crystal; space group; functional; result
GdFrO2; P6_3/mmc, No. 194; r2SCAN meta-GGA; "energy above hull 6 meV/atom; density 8.62 g/cm³; formation energy with spin-orbit coupling -2.722 eV/atom"
Cu10Sb3; P63/m; r2SCAN meta-GGA; formation energy 0.09 eV/atom
InPd3Sc2; P-3m1, No. 164; r2SCAN meta-GGA; "interband ε2 (0.5 eV) 92; interband ε2 (0.75 eV) 51; interband ε2 (1 eV) 30; interband ε2 (1.25 eV) 15; interband ε2 (1.5 eV) 9.4; interband ε2 (2 eV) 5.4"
AuZnKSe2; Cmme, No. 67; r2SCAN+rVV10; formation energy -0.78 eV/atom
ScK3S3; C2/m, No. 12; r2SCAN+rVV10; mean electron effective mass 2.30 m_e
CdK2RbCl5; Immm, No. 71; r2SCAN+SOC; "valence spin splitting 0.00 meV; valence spin splitting coefficient α 0.00 eV Å; conduction spin splitting 0.00 meV; conduction spin splitting coefficient α 0.00 eV Å"
Ca6Al2Bi; Immm; r2SCAN meta-GGA; "permittivity at 633 nm (ε1) -0.79; permittivity at 633 nm (ε2) 13"
TiPd2Au6; C2/m; r2SCAN meta-GGA; "states at the Fermi level per eV per atom of its element (Ti 3d) 1.57; states at the Fermi level per eV per atom of its element (Pd 4d) 0.23; states at the Fermi level per eV per atom of its element (Au 5d) 0.095"